Computed values

[PBE+D3(BJ)] rhombohedral tantalum disulphide [R-3m, No. 166], two-dimensional crystal, 3 monolayers: cleavage energy = 0.6 J/m²
[PBE+D3(BJ)] In4Se3S [Cm], sheet, 2 layers: cleavage energy = 0.3 J/m²
[PBE+D3(BJ)] hexagonal indium(II) telluride [P6_3/mmc, No. 194], two-dimensional crystal, 1 monolayer: cleavage energy = 0.3 J/m²
[PBE+D3(BJ)] hexagonal GaTe [P63/mmc], sheet, 1 layer: cleavage energy = 0.3 J/m²
[PBE+D3(BJ)] monoclinic ZrSnS2Se2 [Pm, No. 6], two-dimensional crystal, 1 monolayer: cleavage energy = 0.4 J/m²
[PBE+D3(BJ)] rhombohedral PbSiAs2 [R3m, No. 160], two-dimensional crystal, 1 monolayer: cleavage energy = 0.3 J/m²
[r2SCAN+D3(BJ)] monoclinic ZrSn2PtSe8 [P2/m, No. 10], two-dimensional crystal, 1 monolayer: cleavage energy = 0.3 J/m²
[LDA] tetragonal SnGeS4 [I4_1/a, No. 88], two-dimensional crystal, 3 monolayers: cleavage energy = 0.2 J/m²
[MACE-MPA-0+D3(BJ) (machine-learned potential)] monoclinic Bi4Sb2Te9 [C2/m, No. 12], two-dimensional crystal, 2 monolayers: cleavage energy = 0.5 J/m²
[LDA] ZrTiSe4 [P2/m], sheet, 1 layer: cleavage energy = 0.3 J/m²
[LDA] arsenolamprite (arsenic), two-dimensional crystal, 2 monolayers: cleavage energy = 0.5 J/m²
[PBE+D3(BJ)] monoclinic SnPtS2Se2 [C2/m, No. 12], two-dimensional crystal, 1 monolayer: cleavage energy = 0.4 J/m²
[PET-OMAD-S+D3(BJ) (machine-learned potential)] monoclinic W2Mo2S7Se [Pm, No. 6], two-dimensional crystal, 1 monolayer: cleavage energy = 0.9 J/m²
[PBE+D3(BJ)] NiPS3 [C2/m], sheet, 2 layers (remark: not the ground state): cleavage energy = 0.4 J/m²
[PET-OMAD-S+D3(BJ) (machine-learned potential)] tetragonal PbSnO2 [P4/nmm, No. 129], two-dimensional crystal, 4 monolayers: cleavage energy = 0.9 J/m²
[rev-vdW-DF2] rhombohedral ReAg2Cl6 [R-3, No. 148], two-dimensional crystal, 1 monolayer: cleavage energy = 0.3 J/m²